First-principles data

When Be1 Cu1 O2 (P4₂/mmc, tetragonal) (temperature: 300, grain: 20) is calculated with r2SCAN+U (remark: without scattering by spins), the lattice thermal conductivity along the most conductive direction at room temperature (BTE, r2SCAN+U) is 84.33 W/(m·K), the orientation-averaged κph at room temperature with all elements monoisotopic (Boltzmann transport, r2SCAN with a Hubbard U correction) is 74.64 W/(m·K), the a-axis lattice thermal conductivity κ_lat at room temperature (r2SCAN+U, phonon BTE) is 84.33 W/(m·K), the b-axis lattice thermal conductivity κl at room temperature from Boltzmann transport theory at the r²SCAN+U level is 84.33 W/(m·K) and the κph ∥ c (300 K, BTE, r2SCAN with Hubbard U) is 44.62 W/(m·K).
We ran r2SCAN+U on Cr1 O8 Rb1 V3 (Cm, monoclinic) (temperature: 300) (remark: without scattering by spins) and found that its lattice thermal conductivity along the most conductive direction at room temperature (BTE, r2SCAN+U) is 13.62 W/(m·K), its orientation-averaged κph at room temperature with all elements monoisotopic (Boltzmann transport, r2SCAN with a Hubbard U correction) is 7.62 W/(m·K), its a-axis lattice thermal conductivity κ_lat at room temperature (r2SCAN+U, phonon BTE) is 4.31 W/(m·K), its b-axis lattice thermal conductivity κl at room temperature from Boltzmann transport theory at the r²SCAN+U level is 13.62 W/(m·K) and its κph ∥ c (300 K, BTE, r2SCAN with Hubbard U) is 4.79 W/(m·K).
We ran r2SCAN+U on Cu4 Ni1 O8 Rh2 Sn1 (P2/m, monoclinic) (temperature: 300) (remark: without scattering by spins) and found that its lattice thermal conductivity along the most conductive direction at room temperature (BTE, r2SCAN+U) is 33.51 W/(m·K), its orientation-averaged κph at room temperature with all elements monoisotopic (Boltzmann transport, r2SCAN with a Hubbard U correction) is 31.91 W/(m·K), its a-axis lattice thermal conductivity κ_lat at room temperature (r2SCAN+U, phonon BTE) is 27.17 W/(m·K), its b-axis lattice thermal conductivity κl at room temperature from Boltzmann transport theory at the r²SCAN+U level is 32.38 W/(m·K) and its κph ∥ c (300 K, BTE, r2SCAN with Hubbard U) is 33.45 W/(m·K).
We ran r2SCAN+U on Na2 Ni1 O2 (Immm, orthorhombic) (temperature: 300) and found that its lattice thermal conductivity along the most conductive direction at room temperature (BTE, r2SCAN+U) is 47.66 W/(m·K), its orientation-averaged κph at room temperature with all elements monoisotopic (Boltzmann transport, r2SCAN with a Hubbard U correction) is 23.06 W/(m·K), its 4-phonon to total scattering rate ratio τ_4ph⁻¹/τ_tot⁻¹ for heat-carrying modes (phonon BTE, r2SCAN+U, 300 K) is 11.3 %, its Λ50 (r2SCAN+U phonon BTE, 300 K) is 37.5 nm, its a-axis lattice thermal conductivity κ_lat at room temperature (r2SCAN+U, phonon BTE) is 11.22 W/(m·K) and its b-axis lattice thermal conductivity κl at room temperature from Boltzmann transport theory at the r²SCAN+U level is 47.66 W/(m·K).
We ran r2SCAN+U on Al1 Be4 Cu1 O6 (R3̄m, rhombohedral) (temperature: 300) and found that its lattice thermal conductivity along the most conductive direction at room temperature (BTE, r2SCAN+U) is 127.33 W/(m·K), its orientation-averaged κph at room temperature with all elements monoisotopic (Boltzmann transport, r2SCAN with a Hubbard U correction) is 101.72 W/(m·K), its 4-phonon to total scattering rate ratio τ_4ph⁻¹/τ_tot⁻¹ for heat-carrying modes (phonon BTE, r2SCAN+U, 300 K) is 5.5 %, its Λ50 (r2SCAN+U phonon BTE, 300 K) is 52.9 nm, its a-axis lattice thermal conductivity κ_lat at room temperature (r2SCAN+U, phonon BTE) is 127.33 W/(m·K) and its b-axis lattice thermal conductivity κl at room temperature from Boltzmann transport theory at the r²SCAN+U level is 127.33 W/(m·K).
When W4SiO12 (C2/c) (temperature: 300) is calculated with r2SCAN+U (remark: without scattering by spins), the lattice thermal conductivity along the most conductive direction at room temperature (BTE, r2SCAN+U) is 0.99 W/(m·K), the orientation-averaged κph at room temperature with all elements monoisotopic (Boltzmann transport, r2SCAN with a Hubbard U correction) is 0.93 W/(m·K), the a-axis lattice thermal conductivity κ_lat at room temperature (r2SCAN+U, phonon BTE) is 0.98 W/(m·K), the b-axis lattice thermal conductivity κl at room temperature from Boltzmann transport theory at the r²SCAN+U level is 0.90 W/(m·K) and the κph ∥ c (300 K, BTE, r2SCAN with Hubbard U) is 0.89 W/(m·K).
We ran r2SCAN+U on ZnFeOF3 (P21/m) (temperature: 300) (remark: without scattering by spins) and found that its lattice thermal conductivity along the most conductive direction at room temperature (BTE, r2SCAN+U) is 5.23 W/(m·K), its orientation-averaged κph at room temperature with all elements monoisotopic (Boltzmann transport, r2SCAN with a Hubbard U correction) is 3.17 W/(m·K), its a-axis lattice thermal conductivity κ_lat at room temperature (r2SCAN+U, phonon BTE) is 2.00 W/(m·K), its b-axis lattice thermal conductivity κl at room temperature from Boltzmann transport theory at the r²SCAN+U level is 5.23 W/(m·K) and its κph ∥ c (300 K, BTE, r2SCAN with Hubbard U) is 2.26 W/(m·K).
When In1 Mo1 O3 (R3c, rhombohedral) (temperature: 300) is calculated with r2SCAN+U (remark: without scattering by spins), the lattice thermal conductivity along the most conductive direction at room temperature (BTE, r2SCAN+U) is 19.24 W/(m·K), the orientation-averaged κph at room temperature with all elements monoisotopic (Boltzmann transport, r2SCAN with a Hubbard U correction) is 19.53 W/(m·K), the a-axis lattice thermal conductivity κ_lat at room temperature (r2SCAN+U, phonon BTE) is 19.20 W/(m·K), the b-axis lattice thermal conductivity κl at room temperature from Boltzmann transport theory at the r²SCAN+U level is 19.20 W/(m·K) and the κph ∥ c (300 K, BTE, r2SCAN with Hubbard U) is 19.24 W/(m·K).
We ran r2SCAN+U on Cs2 Mo3 Ni2 O12 (P2₁3, cubic) (temperature: 300) (remark: without scattering by spins) and found that its lattice thermal conductivity along the most conductive direction at room temperature (BTE, r2SCAN+U) is 0.93 W/(m·K), its orientation-averaged κph at room temperature with all elements monoisotopic (Boltzmann transport, r2SCAN with a Hubbard U correction) is 0.94 W/(m·K), its a-axis lattice thermal conductivity κ_lat at room temperature (r2SCAN+U, phonon BTE) is 0.93 W/(m·K), its b-axis lattice thermal conductivity κl at room temperature from Boltzmann transport theory at the r²SCAN+U level is 0.93 W/(m·K) and its κph ∥ c (300 K, BTE, r2SCAN with Hubbard U) is 0.93 W/(m·K).
When Cu6 O8 Pb1 (Fm3̄m, cubic) (temperature: 300, grain: 50) is calculated with r2SCAN+U (remark: without scattering by spins), the lattice thermal conductivity along the most conductive direction at room temperature (BTE, r2SCAN+U) is 15.59 W/(m·K), the orientation-averaged κph at room temperature with all elements monoisotopic (Boltzmann transport, r2SCAN with a Hubbard U correction) is 15.86 W/(m·K), the a-axis lattice thermal conductivity κ_lat at room temperature (r2SCAN+U, phonon BTE) is 15.59 W/(m·K), the b-axis lattice thermal conductivity κl at room temperature from Boltzmann transport theory at the r²SCAN+U level is 15.59 W/(m·K) and the κph ∥ c (300 K, BTE, r2SCAN with Hubbard U) is 15.59 W/(m·K).
When Hf1 Na2 Ni1 O4 (P2/c, monoclinic) (temperature: 300) is calculated with r2SCAN+U (remark: without scattering by spins), the lattice thermal conductivity along the most conductive direction at room temperature (BTE, r2SCAN+U) is 7.16 W/(m·K), the orientation-averaged κph at room temperature with all elements monoisotopic (Boltzmann transport, r2SCAN with a Hubbard U correction) is 5.69 W/(m·K), the a-axis lattice thermal conductivity κ_lat at room temperature (r2SCAN+U, phonon BTE) is 4.60 W/(m·K), the b-axis lattice thermal conductivity κl at room temperature from Boltzmann transport theory at the r²SCAN+U level is 5.52 W/(m·K) and the κph ∥ c (300 K, BTE, r2SCAN with Hubbard U) is 7.16 W/(m·K).
When Co1 Mn2 O6 Rb1 (P3̄1m, trigonal) (temperature: 300) is calculated with r2SCAN+U (remark: without scattering by spins), the lattice thermal conductivity along the most conductive direction at room temperature (BTE, r2SCAN+U) is 38.91 W/(m·K), the orientation-averaged κph at room temperature with all elements monoisotopic (Boltzmann transport, r2SCAN with a Hubbard U correction) is 26.62 W/(m·K), the a-axis lattice thermal conductivity κ_lat at room temperature (r2SCAN+U, phonon BTE) is 38.91 W/(m·K), the b-axis lattice thermal conductivity κl at room temperature from Boltzmann transport theory at the r²SCAN+U level is 38.91 W/(m·K) and the κph ∥ c (300 K, BTE, r2SCAN with Hubbard U) is 1.90 W/(m·K).
When Ca4 O5 V1 (I4/m, tetragonal) (temperature: 300) is calculated with r2SCAN+U (remark: without scattering by spins), the lattice thermal conductivity along the most conductive direction at room temperature (BTE, r2SCAN+U) is 17.46 W/(m·K), the orientation-averaged κph at room temperature with all elements monoisotopic (Boltzmann transport, r2SCAN with a Hubbard U correction) is 17.33 W/(m·K), the a-axis lattice thermal conductivity κ_lat at room temperature (r2SCAN+U, phonon BTE) is 16.95 W/(m·K), the b-axis lattice thermal conductivity κl at room temperature from Boltzmann transport theory at the r²SCAN+U level is 16.95 W/(m·K) and the κph ∥ c (300 K, BTE, r2SCAN with Hubbard U) is 17.46 W/(m·K).
We ran r2SCAN+U on Mg4 Mn1 O5 (I4/m, tetragonal) (temperature: 300) (remark: without scattering by spins) and found that its lattice thermal conductivity along the most conductive direction at room temperature (BTE, r2SCAN+U) is 19.46 W/(m·K), its orientation-averaged κph at room temperature with all elements monoisotopic (Boltzmann transport, r2SCAN with a Hubbard U correction) is 19.72 W/(m·K), its a-axis lattice thermal conductivity κ_lat at room temperature (r2SCAN+U, phonon BTE) is 19.46 W/(m·K), its b-axis lattice thermal conductivity κl at room temperature from Boltzmann transport theory at the r²SCAN+U level is 19.46 W/(m·K) and its κph ∥ c (300 K, BTE, r2SCAN with Hubbard U) is 18.72 W/(m·K).
We ran r2SCAN+U on F6 Mg1 Mn1 Ni1 (Pmn2₁, orthorhombic) (temperature: 300) (remark: without scattering by spins) and found that its lattice thermal conductivity along the most conductive direction at room temperature (BTE, r2SCAN+U) is 11.28 W/(m·K), its orientation-averaged κph at room temperature with all elements monoisotopic (Boltzmann transport, r2SCAN with a Hubbard U correction) is 7.41 W/(m·K), its a-axis lattice thermal conductivity κ_lat at room temperature (r2SCAN+U, phonon BTE) is 11.28 W/(m·K), its b-axis lattice thermal conductivity κl at room temperature from Boltzmann transport theory at the r²SCAN+U level is 6.05 W/(m·K) and its κph ∥ c (300 K, BTE, r2SCAN with Hubbard U) is 4.81 W/(m·K).
When H1 Mo1 O2 (Pmn2₁, orthorhombic) (temperature: 300) is calculated with r2SCAN+U (remark: without scattering by spins), the lattice thermal conductivity along the most conductive direction at room temperature (BTE, r2SCAN+U) is 38.42 W/(m·K), the orientation-averaged κph at room temperature with all elements monoisotopic (Boltzmann transport, r2SCAN with a Hubbard U correction) is 39.57 W/(m·K), the a-axis lattice thermal conductivity κ_lat at room temperature (r2SCAN+U, phonon BTE) is 36.00 W/(m·K), the b-axis lattice thermal conductivity κl at room temperature from Boltzmann transport theory at the r²SCAN+U level is 34.22 W/(m·K) and the κph ∥ c (300 K, BTE, r2SCAN with Hubbard U) is 38.42 W/(m·K).
We ran r2SCAN+U on CuCmO₂ (R3̄m, rhombohedral) (temperature: 300, grain: 50) (remark: without scattering by spins) and found that its lattice thermal conductivity along the most conductive direction at room temperature (BTE, r2SCAN+U) is 4.61 W/(m·K), its orientation-averaged κph at room temperature with all elements monoisotopic (Boltzmann transport, r2SCAN with a Hubbard U correction) is 4.55 W/(m·K), its a-axis lattice thermal conductivity κ_lat at room temperature (r2SCAN+U, phonon BTE) is 4.50 W/(m·K), its b-axis lattice thermal conductivity κl at room temperature from Boltzmann transport theory at the r²SCAN+U level is 4.50 W/(m·K) and its κph ∥ c (300 K, BTE, r2SCAN with Hubbard U) is 4.61 W/(m·K).
When Cu4ZnTa3O12 (R3) (temperature: 300) is calculated with r2SCAN+U (remark: without scattering by spins), the lattice thermal conductivity along the most conductive direction at room temperature (BTE, r2SCAN+U) is 2.82 W/(m·K), the orientation-averaged κph at room temperature with all elements monoisotopic (Boltzmann transport, r2SCAN with a Hubbard U correction) is 2.58 W/(m·K), the a-axis lattice thermal conductivity κ_lat at room temperature (r2SCAN+U, phonon BTE) is 2.44 W/(m·K), the b-axis lattice thermal conductivity κl at room temperature from Boltzmann transport theory at the r²SCAN+U level is 2.44 W/(m·K) and the κph ∥ c (300 K, BTE, r2SCAN with Hubbard U) is 2.82 W/(m·K).
We ran r2SCAN+U on B2 Ni1 O6 Si1 (R3̄, rhombohedral) (temperature: 300) (remark: without scattering by spins) and found that its lattice thermal conductivity along the most conductive direction at room temperature (BTE, r2SCAN+U) is 25.03 W/(m·K), its orientation-averaged κph at room temperature with all elements monoisotopic (Boltzmann transport, r2SCAN with a Hubbard U correction) is 23.47 W/(m·K), its a-axis lattice thermal conductivity κ_lat at room temperature (r2SCAN+U, phonon BTE) is 25.03 W/(m·K), its b-axis lattice thermal conductivity κl at room temperature from Boltzmann transport theory at the r²SCAN+U level is 25.03 W/(m·K) and its κph ∥ c (300 K, BTE, r2SCAN with Hubbard U) is 18.58 W/(m·K).
We ran r2SCAN+U on CaMo2O4 (Pnma) (temperature: 300) (remark: without scattering by spins) and found that its lattice thermal conductivity along the most conductive direction at room temperature (BTE, r2SCAN+U) is 15.04 W/(m·K), its orientation-averaged κph at room temperature with all elements monoisotopic (Boltzmann transport, r2SCAN with a Hubbard U correction) is 10.06 W/(m·K), its a-axis lattice thermal conductivity κ_lat at room temperature (r2SCAN+U, phonon BTE) is 5.65 W/(m·K), its b-axis lattice thermal conductivity κl at room temperature from Boltzmann transport theory at the r²SCAN+U level is 15.04 W/(m·K) and its κph ∥ c (300 K, BTE, r2SCAN with Hubbard U) is 8.54 W/(m·K).
We ran r2SCAN+U on SrMgMo3O8 (P63mc) (temperature: 300) and found that its lattice thermal conductivity along the most conductive direction at room temperature (BTE, r2SCAN+U) is 11.36 W/(m·K), its orientation-averaged κph at room temperature with all elements monoisotopic (Boltzmann transport, r2SCAN with a Hubbard U correction) is 8.95 W/(m·K), its 4-phonon to total scattering rate ratio τ_4ph⁻¹/τ_tot⁻¹ for heat-carrying modes (phonon BTE, r2SCAN+U, 300 K) is 5.0 %, its Λ50 (r2SCAN+U phonon BTE, 300 K) is 49.5 nm, its a-axis lattice thermal conductivity κ_lat at room temperature (r2SCAN+U, phonon BTE) is 11.36 W/(m·K) and its b-axis lattice thermal conductivity κl at room temperature from Boltzmann transport theory at the r²SCAN+U level is 11.36 W/(m·K).
We ran r2SCAN+U on Ba1 Lu2 Mn1 O5 (Pnma, orthorhombic) (temperature: 300) (remark: without scattering by spins) and found that its lattice thermal conductivity along the most conductive direction at room temperature (BTE, r2SCAN+U) is 4.25 W/(m·K), its orientation-averaged κph at room temperature with all elements monoisotopic (Boltzmann transport, r2SCAN with a Hubbard U correction) is 3.67 W/(m·K), its a-axis lattice thermal conductivity κ_lat at room temperature (r2SCAN+U, phonon BTE) is 3.36 W/(m·K), its b-axis lattice thermal conductivity κl at room temperature from Boltzmann transport theory at the r²SCAN+U level is 4.25 W/(m·K) and its κph ∥ c (300 K, BTE, r2SCAN with Hubbard U) is 3.35 W/(m·K).
We ran r2SCAN+U on Cr1 Mo1 O6 Si1 (P4₂nm, tetragonal) (temperature: 300) (remark: without scattering by spins) and found that its lattice thermal conductivity along the most conductive direction at room temperature (BTE, r2SCAN+U) is 30.66 W/(m·K), its orientation-averaged κph at room temperature with all elements monoisotopic (Boltzmann transport, r2SCAN with a Hubbard U correction) is 31.54 W/(m·K), its a-axis lattice thermal conductivity κ_lat at room temperature (r2SCAN+U, phonon BTE) is 30.19 W/(m·K), its b-axis lattice thermal conductivity κl at room temperature from Boltzmann transport theory at the r²SCAN+U level is 30.19 W/(m·K) and its κph ∥ c (300 K, BTE, r2SCAN with Hubbard U) is 30.66 W/(m·K).
When Fe1 O4 Sb1 (Cmmm, orthorhombic) (temperature: 300) is calculated with r2SCAN+U (remark: without scattering by spins), the lattice thermal conductivity along the most conductive direction at room temperature (BTE, r2SCAN+U) is 41.83 W/(m·K), the orientation-averaged κph at room temperature with all elements monoisotopic (Boltzmann transport, r2SCAN with a Hubbard U correction) is 29.40 W/(m·K), the a-axis lattice thermal conductivity κ_lat at room temperature (r2SCAN+U, phonon BTE) is 18.18 W/(m·K), the b-axis lattice thermal conductivity κl at room temperature from Boltzmann transport theory at the r²SCAN+U level is 27.54 W/(m·K) and the κph ∥ c (300 K, BTE, r2SCAN with Hubbard U) is 41.83 W/(m·K).
We ran r2SCAN+U on O6 Rh2 W1 (P3̄1m, trigonal) (temperature: 300) and found that its lattice thermal conductivity along the most conductive direction at room temperature (BTE, r2SCAN+U) is 32.94 W/(m·K), its orientation-averaged κph at room temperature with all elements monoisotopic (Boltzmann transport, r2SCAN with a Hubbard U correction) is 31.49 W/(m·K), its 4-phonon to total scattering rate ratio τ_4ph⁻¹/τ_tot⁻¹ for heat-carrying modes (phonon BTE, r2SCAN+U, 300 K) is 2.0 %, its Λ50 (r2SCAN+U phonon BTE, 300 K) is 89.0 nm, its a-axis lattice thermal conductivity κ_lat at room temperature (r2SCAN+U, phonon BTE) is 32.94 W/(m·K) and its b-axis lattice thermal conductivity κl at room temperature from Boltzmann transport theory at the r²SCAN+U level is 32.94 W/(m·K).
When O1 V1 (Pmmn, orthorhombic) (temperature: 300) is calculated with r2SCAN+U (remark: without scattering by spins), the lattice thermal conductivity along the most conductive direction at room temperature (BTE, r2SCAN+U) is 70.02 W/(m·K), the orientation-averaged κph at room temperature with all elements monoisotopic (Boltzmann transport, r2SCAN with a Hubbard U correction) is 59.81 W/(m·K), the a-axis lattice thermal conductivity κ_lat at room temperature (r2SCAN+U, phonon BTE) is 70.02 W/(m·K), the b-axis lattice thermal conductivity κl at room temperature from Boltzmann transport theory at the r²SCAN+U level is 57.47 W/(m·K) and the κph ∥ c (300 K, BTE, r2SCAN with Hubbard U) is 51.81 W/(m·K).
When B2 Ni1 O6 Zr1 (R3̄, rhombohedral) (temperature: 300) is calculated with r2SCAN+U (remark: without scattering by spins), the lattice thermal conductivity along the most conductive direction at room temperature (BTE, r2SCAN+U) is 9.42 W/(m·K), the orientation-averaged κph at room temperature with all elements monoisotopic (Boltzmann transport, r2SCAN with a Hubbard U correction) is 9.23 W/(m·K), the a-axis lattice thermal conductivity κ_lat at room temperature (r2SCAN+U, phonon BTE) is 9.42 W/(m·K), the b-axis lattice thermal conductivity κl at room temperature from Boltzmann transport theory at the r²SCAN+U level is 9.42 W/(m·K) and the κph ∥ c (300 K, BTE, r2SCAN with Hubbard U) is 8.05 W/(m·K).
We ran r2SCAN+U on Al1 O6 Ta1 Ti1 (P4₂nm, tetragonal) (temperature: 300) and found that its lattice thermal conductivity along the most conductive direction at room temperature (BTE, r2SCAN+U) is 3.68 W/(m·K), its orientation-averaged κph at room temperature with all elements monoisotopic (Boltzmann transport, r2SCAN with a Hubbard U correction) is 3.67 W/(m·K), its 4-phonon to total scattering rate ratio τ_4ph⁻¹/τ_tot⁻¹ for heat-carrying modes (phonon BTE, r2SCAN+U, 300 K) is 15.6 %, its Λ50 (r2SCAN+U phonon BTE, 300 K) is 7.5 nm, its a-axis lattice thermal conductivity κ_lat at room temperature (r2SCAN+U, phonon BTE) is 3.63 W/(m·K) and its b-axis lattice thermal conductivity κl at room temperature from Boltzmann transport theory at the r²SCAN+U level is 3.63 W/(m·K).
We ran r2SCAN+U on Fe2 Hg1 O4 (Fd3̄m, cubic) (temperature: 300, grain: 50) (remark: without scattering by spins) and found that its lattice thermal conductivity along the most conductive direction at room temperature (BTE, r2SCAN+U) is 3.64 W/(m·K), its orientation-averaged κph at room temperature with all elements monoisotopic (Boltzmann transport, r2SCAN with a Hubbard U correction) is 3.65 W/(m·K), its a-axis lattice thermal conductivity κ_lat at room temperature (r2SCAN+U, phonon BTE) is 3.64 W/(m·K), its b-axis lattice thermal conductivity κl at room temperature from Boltzmann transport theory at the r²SCAN+U level is 3.64 W/(m·K) and its κph ∥ c (300 K, BTE, r2SCAN with Hubbard U) is 3.64 W/(m·K).
We ran r2SCAN+U on Cs1 Cu1 O1 (I4/mmm, tetragonal) (temperature: 300) and found that its lattice thermal conductivity along the most conductive direction at room temperature (BTE, r2SCAN+U) is 1.33 W/(m·K), its orientation-averaged κph at room temperature with all elements monoisotopic (Boltzmann transport, r2SCAN with a Hubbard U correction) is 1.23 W/(m·K), its 4-phonon to total scattering rate ratio τ_4ph⁻¹/τ_tot⁻¹ for heat-carrying modes (phonon BTE, r2SCAN+U, 300 K) is 12.0 %, its Λ50 (r2SCAN+U phonon BTE, 300 K) is 14.1 nm, its a-axis lattice thermal conductivity κ_lat at room temperature (r2SCAN+U, phonon BTE) is 1.18 W/(m·K) and its b-axis lattice thermal conductivity κl at room temperature from Boltzmann transport theory at the r²SCAN+U level is 1.18 W/(m·K).
When mullite-type BiMn₂O₅ (temperature: 300) is calculated with r2SCAN+U (remark: without scattering by spins), the lattice thermal conductivity along the most conductive direction at room temperature (BTE, r2SCAN+U) is 5.90 W/(m·K), the orientation-averaged κph at room temperature with all elements monoisotopic (Boltzmann transport, r2SCAN with a Hubbard U correction) is 5.46 W/(m·K), the a-axis lattice thermal conductivity κ_lat at room temperature (r2SCAN+U, phonon BTE) is 4.56 W/(m·K), the b-axis lattice thermal conductivity κl at room temperature from Boltzmann transport theory at the r²SCAN+U level is 5.90 W/(m·K) and the κph ∥ c (300 K, BTE, r2SCAN with Hubbard U) is 5.84 W/(m·K).
We ran r2SCAN+U on Ag7 Au6 Co7 O26 Rh6 (R3̄, rhombohedral) (temperature: 300, grain: 50) and found that its lattice thermal conductivity along the most conductive direction at room temperature (BTE, r2SCAN+U) is 21.64 W/(m·K), its orientation-averaged κph at room temperature with all elements monoisotopic (Boltzmann transport, r2SCAN with a Hubbard U correction) is 20.19 W/(m·K), its 4-phonon to total scattering rate ratio τ_4ph⁻¹/τ_tot⁻¹ for heat-carrying modes (phonon BTE, r2SCAN+U, 300 K) is 13.7 %, its Λ50 (r2SCAN+U phonon BTE, 300 K) is 71.4 nm, its a-axis lattice thermal conductivity κ_lat at room temperature (r2SCAN+U, phonon BTE) is 21.64 W/(m·K) and its b-axis lattice thermal conductivity κl at room temperature from Boltzmann transport theory at the r²SCAN+U level is 21.64 W/(m·K).